{"compound": "SrCa3Pd4P4", "space_group": "Pmm2, no. 25", "method": "DFT (r2SCAN)", "Sr–neighbour distance averaged over the 10 closest atoms [Å]": 3.184}